Calculated properties

Q: What does r2SCAN molecular dynamics give for one impact of a neutral 15 eV Ar atom on Si(100)-(2×1), with one H on each dimer atom (incident along the normal, on a line that passes 1.92 Å from Si 1.2 Å below the top and 0.14 Å from Si 2.5 Å below the top, slab at 0 K, depths below the host's highest atom, negative above it) (remark: one trajectory, not a mean)?
A: The potential energy gain after 499.3 fs is 4.18 eV and the potential energy gain after 541.1 fs is 5.62 eV.

Task: estimate the r2SCAN molecular dynamics result for one impact of a neutral 50 eV Ar atom on amorphous Al2O3 with no surface termination (incident along the normal, on a line that passes 0.83 Å from O 1.5 Å below the top and 1.21 Å from Al 1.9 Å below the top, slab at 0 K, depths below the host's highest atom, negative above it) (remark: one trajectory, not a mean; a learned potential made the glass).
Answer: potential energy gain after 26.5 fs 16.97 eV, potential energy gain after 36.1 fs 19.35 eV, potential energy gain after 70.1 fs 32.42 eV, potential energy gain after 113.7 fs 30.13 eV, potential energy gain after 217.4 fs 20.32 eV and potential energy gain after 298.7 fs 18.71 eV

Task: estimate the r2SCAN molecular dynamics result for the recoil ejection of W from the surface of (110)-oriented tungsten with 4.7 × 10¹⁴ chlorine atoms/cm² added to its bare surface (kick along the outward normal to the W atom, which has 10 W-W and 2 W-Cl bonds to the surface and lies 1.83 Å below the highest atom, 0.85 nm² cell at 0 K, one trajectory after a recoil of 13.31 eV).
Answer: potential energy gain after 158.46 fs 10.79 eV, potential energy gain after 203.11 fs 10.54 eV, potential energy gain after 252.23 fs 10.72 eV, potential energy gain after 314.75 fs 9.78 eV and potential energy gain after 377.26 fs 10.34 eV

Q: What does r2SCAN molecular dynamics give for the recoil ejection of SiCl from the surface of Si0.5Ge0.5(100)-(2 × 1) with singly H-capped dimer atoms and 0.8 × 10¹⁴ cm⁻² of H replaced by Cl (kick along the outward normal to the group SiCl as a whole, which has 3 Si-Ge bonds to the surface and whose Si lies 1.94 Å below the highest atom, 1.22 nm² cell at 0 K, one trajectory after a recoil of 8.045 eV)?
A: The potential energy gain after 128.96 fs is 6.34 eV and the potential energy gain after 164.16 fs is 6.33 eV.

Task: estimate the r2SCAN molecular dynamics result for the recoil ejection of HfF from the surface of amorphous HfO2 with 6.7 OH per nm², then modified (OH replaced by F: 6.7 per nm²) (kick along the outward normal to the group HfF as a whole, which has 2 Hf-O and 3 Hf-F bonds to the surface and whose Hf lies 1.90 Å below the highest atom, 1.19 nm² cell at 0 K, one trajectory after a recoil of 16.91 eV) (remark: a learned potential made the glass).
Answer: potential energy gain after 14.26 fs 1.74 eV, potential energy gain after 26.52 fs 4.01 eV, potential energy gain after 42.92 fs 6.51 eV, potential energy gain after 66.58 fs 9.01 eV, potential energy gain after 95.23 fs 11.09 eV and potential energy gain after 133.89 fs 11.53 eV

Q: What does r2SCAN molecular dynamics give for one impact of a neutral 5 eV H atom on uncovered TiN(100) substrate (incident along the normal, aimed at a point 0.1 Å from the highest Ti atom, on a line that passes 0.10 Å from Ti 0.2 Å below the top and 0.10 Å from N 2.2 Å below the top, slab at 0 K, depths below the host's highest atom, negative above it) (remark: one trajectory, not a mean; leaves out the loss to the electrons, which may be larger)?
A: The potential energy gain after 11 fs is -1.11 eV and the potential energy gain after 52.2 fs is 0.14 eV.

Q: What does r2SCAN molecular dynamics give for the recoil ejection of N from the surface of (110)-oriented molybdenum with 14.3 × 10¹⁴ nitrogen atoms/cm² added to its bare surface (kick along the outward normal to the N atom, which has 2 N-Mo bonds to the surface and is outermost, 0.84 nm² cell at 0 K, one trajectory after a recoil of 8.372 eV)?
A: The potential energy gain after 5.23 fs is 2.03 eV, the potential energy gain after 11.66 fs is 4.37 eV, the potential energy gain after 19.66 fs is 5.47 eV, the potential energy gain after 29.15 fs is 6.07 eV, the potential energy gain after 39.94 fs is 6.48 eV and the potential energy gain after 53.88 fs is 6.76 eV.

Task: estimate the r2SCAN molecular dynamics result for one impact of a neutral 50 eV Ar atom on β-Si3N4(0001) with OH and NH coverages of 6.0 and 6.0 nm⁻² (incident along the normal, aimed at a point 0.1 Å from the highest Si atom, on a line that passes 0.96 Å from O 1.2 Å above the top and 1.84 Å from H 1.1 Å above the top, slab at 0 K, depths below the host's highest atom, negative above it) (remark: one trajectory, not a mean).
Answer: potential energy gain after 0.8 fs -0.01 eV, potential energy gain after 5 fs 0.14 eV, potential energy gain after 9.2 fs 1.51 eV, potential energy gain after 13.4 fs 7.39 eV, potential energy gain after 18.9 fs 10.62 eV and potential energy gain after 25.7 fs 21.67 eV